Calculated properties

At the DFT-r2SCAN level, GaFe₆Ge in P4/mmm shows a net magnetization of 1.9 μB/atom.

According to PET-MAD-S 1.6 (machine-learned potential), CuGaTe2 in I4/mcm has a volume of 24 Å^3/atom.

At the HSE12s level, Al₄In₂YGd in P4/mmm shows a DOS within ~0.2 eV of E_F of 0.343 states/eV per atom, a spin polarization near E_F of -5.99 %, a Voigt–Reuss–Hill shear modulus of 53.33 GPa, a VRH-averaged elastic modulus E of 127.7 GPa, an elastic stiffness coefficient c11 of 139.4 GPa and an elastic stiffness coefficient c12 of 35.51 GPa.

According to DFT (LDA), C₁₄H₁₂O₈S₄ in P-1 (uniaxially strained by +2.4% along [100]) has a theoretical E_g^dir of 0.763 eV.

At the DFT-HSE06 level, SnCa₄GeS₆ in C2/m shows a ⟨d⟩ from the S site to its 6 NNs of 2.845 Å.

At the HSE06+D3(BJ) level, AlGaNP in Pmn2₁ shows a theoretical E_gap of 0.6 eV.

According to DFT-r2SCAN, HfV₂BaO₆ in P4/mmm has a volume of 11 Å^3/atom.

According to HSE06+D3(BJ), C₁₆H₁₀ZnN₄S₄ in C2 ((010) biaxial strain, ε_∥ = +2%, ε_⊥ = 0) has a theoretical E_g^dir of 3.734 eV and a hole effective mass (harmonic mean over directions) of 4.004 m_e.